At the DFT-r2SCAN level, the (31-1) surface plane of Ti2Mo2C3 (C2/m) shows a γ_surf of 1.99 J/m^2.
At the r2SCAN+rVV10 level, NiMnS2 (R-3m) shows a density ρ of 4.83 g/cc, an energy relative to competing phases of 24 meV atom⁻¹ and a crystal binding energy relative to isolated atoms of 4.41 eV atom⁻¹.
At the DFT-r2SCAN level, PtSi3 (Im-3) shows an atomic volume of 18.2 Å3/atom.
According to DFT-r2SCAN, SrIn3 (P63/mmc) (no spin) has an atomic volume of 28.9 Å3/atom.